Calculated properties

Mo2Ru3Co3 (space group P-6m2), neutral missing molybdenum atom (site 1 of 2), 24-site supercell | DFT (LDA) | average DOS within approximately ±0.4 eV of the Fermi level: 1.284 states/eV per atom | spin polarization near the Fermi level: -0.22 % | total spin magnetic moment of the cell: 0.178 Bohr magnetons | largest on-site spin moment: 0.029 Bohr magnetons
Ir2AuZn3 (space group Cmmm), neutral zinc-on-iridium antisite, 24-site supercell | r²SCAN+SOC | average DOS within approximately ±0.4 eV of the Fermi level: 0.267 states/eV per atom